DFT results

r2SCAN run on ScYGeSe (R3m) finished: average net Bader charge per Y atom = 1.75 e, average net Bader charge per Sc atom = 1.63 e, average net Bader charge per Ge atom = -1.95 e, average net Bader charge per Se atom = -1.44 e
r2SCAN+U run on RbV(SO4)2 (P-3) finished: conduction-band effective mass = 8.20 mₑ
r2SCAN run on GaAg3Y4 (R-3m) finished: average net Bader charge per Y atom = 1.58 e, average net Bader charge per Ag atom = -1.54 e, average net Bader charge per Ga atom = -1.70 e
r2SCAN run on Ga8Pt2Ni3 (Cmmm) finished: unscreened plasma energy of the conduction electrons = 5.81 eV, minimum unscreened plasma energy over polarizations = 5.26 eV, lowest plasmon frequency = 15.23 eV, LSPR quality factor −ε′/ε″ (λ = 633 nm) = 0.58, absorptance averaged over the solar spectrum in the opaque limit = 32 %, T_vis of a 10 nm film = 35 %
r2SCAN run on In4RhBa (Pmma) finished: C_abs/V of a small sphere in water (400–700 nm) = 16 μm²/μm³, C_abs/V of a small sphere in water (700–1350 nm) = 3.9 μm²/μm³
r2SCAN run on LaYMn2Si2 (P4mm) finished: g(EF) = 0.53 per eV per atom
r2SCAN run on ZrHf4Sc3N8 (R-3m) finished: B0 = 251 GPa
r2SCAN run on TaLaBa2O6 (C2/m) finished: Bader volume averaged over Ba sites = 23.7 Å^3, Bader volume averaged over La sites = 17.8 Å^3, Bader volume averaged over Ta sites = 9.0 Å^3, Bader volume averaged over O sites = 14.6 Å^3
r2SCAN run on Al3Pt4Y2 (Cmce) finished: C_abs/V of a small sphere in water (400–700 nm) = 19 μm²/μm³, C_abs/V of a small sphere in water (700–1350 nm) = 5.6 μm²/μm³
r2SCAN run on W5V6Ta (Immm) (remark: metallic, and in good metals electrons carry most of the heat) finished: ratio of bulk modulus to shear modulus = 4.79, longitudinal wave speed cL = 4.86 km s⁻¹, transverse acoustic velocity = 1.97 km s⁻¹, Debye-averaged speed of sound = 2.23 km s⁻¹, Debye temp. = 271 K, glass limit of κ_lat = 0.82 W/(m·K)
r2SCAN+rVV10 run on MgBaSb2 (I4/mmm) finished: average net Bader charge per Ba atom = 1.30 e, average net Bader charge per Mg atom = 1.54 e, average net Bader charge per Sb atom = -1.42 e
r2SCAN run on HfNbSi (Pnma) finished: principal EFG component Vzz at the Hf site = 3.56 ×10²¹ V/m², EFG asymmetry (Hf) = 0.55, modulus of the hafnium nuclear quadrupole coupling e²Qq/h = 290 MHz, highest zero-field quadrupole resonance frequency of the Hf nuclei = 60.2 MHz, principal EFG component Vzz at the Nb site = -2.12 ×10²¹ V/m², EFG asymmetry (Nb) = 0.84
r2SCAN+rVV10 run on TiK2Sb2Se6 (C2/m) finished: E(VB) − E(VB−1) = 1.28 eV
r2SCAN run on Mn3Si (I4/mmm) finished: Bader volume averaged over Mn sites = 11.2 Å^3, Bader volume averaged over Si sites = 14.6 Å^3
r2SCAN shifted to the HSE06 gap with spin–orbit coupling run on ZrPbO3 (R-3) finished: threshold energy for direct absorption of 1 per micrometer = 4.04 eV, theoretical optical absorption onset relative to Eg = 0.42 eV, threshold energy for direct absorption of 10 per micrometer = 4.29 eV, optical absorption coefficient for vertical transitions at a wavelength of 589 nm = 0.00 per μm, limiting efficiency of a 0.5-micrometre-thick solar cell based on the direct absorption spectrum = 0.0 %
r2SCAN run on GdRh3B (Pm-3m) finished: average net Bader charge per Gd atom = 1.60 e, average net Bader charge per Rh atom = -0.51 e, average net Bader charge per B atom = -0.08 e
r2SCAN shifted to the HSE06 gap run on Cs2ZnZr2F12·6H2O (P21/c) finished: zero-frequency electronic refractive index = 1.47, clamped-ion dielectric permittivity ε(∞) = 2.16, refractive index at 589 nm = 1.48, birefringence Δn at long wavelengths = 0.017, double refraction for 589 nm light = 0.018, constringence = 86
r2SCAN shifted to the HSE06 gap run on Na3Sc3HfO8 (R-3m) finished: ordinary index no at 589 nm (E ⊥ c) = 1.91, RI at 589 nm (along c) = 1.77
r2SCAN run on BaNbF6 (C2/m) finished: average net Bader charge per Ba atom = 1.79 e, average net Bader charge per Nb atom = 2.71 e, average net Bader charge per F atom = -0.75 e
r2SCAN run on InTiPd2 (P4/mmm) finished: imaginary part of the interband dielectric function at 0.5 eV = 23, imaginary part of the interband dielectric function at 0.75 eV = 29, imaginary part of the interband dielectric function at 1 eV = 31, imaginary part of the interband dielectric function at 1.25 eV = 25, imaginary part of the interband dielectric function at 1.5 eV = 26, imaginary part of the interband dielectric function at 2 eV = 19
r2SCAN run on NdCu2In (Fm-3m) finished: unscreened plasma energy of the conduction electrons = 4.43 eV, lowest plasmon frequency = 12.44 eV, absorptance averaged over the solar spectrum in the opaque limit = 46 %, T_vis of a 10 nm film = 23 %, average interband dielectric loss factor ε″ over the 800–2500 nm band = 25
r2SCAN+rVV10 run on SnMgLi2Br6 (R3) finished: in-plane (ab) hole effective mass = 2.6 mₑ, hole effective mass along the c axis = 14 mₑ
r2SCAN+U run on MoBa3NaO6 (C2/c) finished: cell volume per atom = 16.4 Å³ per atom
r2SCAN run on Al2PtRu (P4/mmm) finished: modulus of the aluminum nuclear quadrupole coupling e²Qq/h = 3.51 MHz, highest zero-field quadrupole resonance frequency of the Al nuclei = 0.981 MHz
r2SCAN run on TaTi5N6 (C2/m) finished: Ti 3d partial density of states at the Fermi level per eV per Ti atom = 0.78, Ta 5d partial density of states at the Fermi level per eV per Ta atom = 0.45, N 2p partial density of states at the Fermi level per eV per N atom = 0.11
r2SCAN+rVV10 run on AuSr8As5 (I-4) finished: ratio of bulk modulus to shear modulus = 1.61, longitudinal wave speed cL = 3.79 km s⁻¹, transverse acoustic velocity = 2.21 km s⁻¹, Debye-averaged speed of sound = 2.45 km s⁻¹, Debye temp. = 235 K, glass limit of κ_lat = 0.47 W/(m·K)
HSE06 run on Sc2SrBa2O6 (I4/mmm) finished: theoretical smallest valence-to-conduction band separation at the same k-point = 4.03 eV, theoretical electronic band gap Eg with SOC included = 4.03 eV
HSE06 run on GaSbCl6 (P21/c) finished: theoretical band gap = 4.77 eV
r2SCAN+rVV10 run on C7H7NO3S (P-1) finished: stiffness coefficient c11 = 27.4 GPa, stiffness coefficient c12 = 11.0 GPa, stiffness coefficient c13 = 15.4 GPa, stiffness coefficient c22 = 22.1 GPa, stiffness coefficient c23 = 7.8 GPa, stiffness coefficient c33 = 33.0 GPa
r2SCAN with spin–orbit coupling run on C14H10F2O4S2 (P-1) finished: r²SCAN energy gap with spin-orbit interaction = 2.53 eV
r2SCAN run on BiSrF5 (Pbcm) finished: energy above the hull (EAH) = 34 meV per atom, atomisation energy per atom = 4.50 eV per atom, calculated density = 6.02 g/cm³, energy of formation including the spin-orbit interaction = -3.213 eV per atom
r2SCAN run on Mo6V5Nb (Immm) finished: ħω_p = 7.00 eV, rms band velocity at the Fermi level = 6.79 ×10⁵ m/s, product of resistivity and mean free path = 7.22 ×10⁻¹⁶ Ω m², lowest free-carrier plasma energy = 6.31 eV, maximum plasma frequency = 7.65 eV, ρ0λ along the best axis = 6.14 ×10⁻¹⁶ Ω m²